With HSE, we obtain for a V_Al-V_O pair in rhombohedral LaAlO₃ (R3̄c) (remark: the host may rearrange around v_Al–v_O(+3); a level of v_Al–v_O may be missing; shallow levels aren't counted) a highest thermodynamically stable charge state of 3 e.